LiCa7Fe8Te8O48 (P1) was studied in r²SCAN+U, where its density equals 4.63 g/cm3 and its signed distance to the hull of all other phases (positive above) equals 55 meV/atom.
Within DFT (r2SCAN), Fe4Ni5Pt3 (Cmm2) is found to have a volume of 12.4 Å³ per atom.
MnFeNi4Rh2 (P4mm) was studied in DFT (r2SCAN), where its shear modulus equals 103 GPa and its Young's modulus equals 265 GPa.
Within DFT (r2SCAN), Ni5PtN2 (Cmmm) is found to have a shear modulus of 76 GPa and a Young's modulus of 206 GPa.
Within DFT (r2SCAN), the (310) surface of MgZn2Be3S6 (Pna21) is found to have an E_surf of 0.53 J/m2.
Within DFT (r2SCAN), K2TaVN4 (Pbca) is found to have a magnetic moment of 0.00 μB per atom.
BaAc4NiS4 (Cmcm) was studied in DFT (PBEsol), where its volume equals 27.7 Å³ per atom.
Within DFT (r2SCAN), a (100)-oriented Ca7La4Ge6 surface (C2/m) is found to have an E_vac − E_F of 2.42 eV.
Eu3GaO (P4/mbm) was studied in DFT (r2SCAN), where its shear modulus equals 30 GPa and its Young's modulus equals 75 GPa.
Within DFT (r2SCAN), a (111)-oriented Mg3Pd20Si6 surface (F-43m) (remark: on the MgPd6 side of (111), next to Pd) is found to have an activation barrier E_a for H2(ads) dissociation calculated with the r2SCAN functional of 0.19 eV, an adsorption energy ΔE_ads of H2 dissociated into neighboring fragments, calculated with r2SCAN of -0.79 eV and a r2SCAN TS energy for H2 dissociation relative to the gas-phase molecule and clean surface of -0.18 eV.
NdPt3Be2 (Cmmm) was studied in DFT (r2SCAN), where its E_form equals -0.85 eV per atom.
Within DFT (r2SCAN), Ti5Se4 (I4/m) (remark: the magnetic order is undecided) is found to have a magnetic moment of 0.00 μB per atom.
Within hybrid DFT (HSE06), CuOsO4 (Cmmm) is found to have an E_form of -0.79 eV per atom.
In8Se7S5 (Imm2) was studied in r²SCAN+rVV10, where its bulk modulus K equals 51 GPa.
Within DFT (r2SCAN), a (01-12)-oriented MgRuS2 surface (P-3m1) is found to have a valence band maximum below the vacuum level of 4.02 eV.
a (001)-oriented Y4Hf5N10 surface (C2/m) was studied in DFT (r2SCAN), where its E_vac − E_F equals 2.66 eV.
Lu8Si4O19(O2) (P1) was studied in DFT (r2SCAN), where its r2SCAN electronic dielectric constant equals 3.40.
La11AgNb4O28 (Pm) was studied in hybrid DFT (HSE06), where its calculated band gap E_g equals 2.07 eV.
Within DFT (PBEsol), a (001)-oriented TaNb2O6 surface (P42/mnm) is found to have an E_vac − E_F of 3.32 eV.
Within r²SCAN+rVV10, PbLa2Se4 (I-42d) is found to have a magnetic moment of 0.00 μB per atom.
GaPaSe4 (I41/a) was studied in DFT (r2SCAN), where its magnetic moment equals 0.00 μB per atom.
Li3Ta8Ir8Al3Sn5 (Cm) was studied in TASK, where its calculated difference between the minimum direct gap and the fundamental gap with the TASK functional equals 0.00 eV.
ScIr3B (Pm-3m) was studied in DFT (r2SCAN), where its density equals 15.05 g/cm3, its signed distance to the hull of all other phases (positive above) equals 92 meV/atom, its cohesive energy (E_coh) equals 7.02 eV per atom and its density of states at the Fermi energy equals 0.42 per eV per atom.
Within DFT (r2SCAN), Sc3Ti2Pt3 (P63/mcm) is found to have a magnetic moment of 0.28 μB per atom.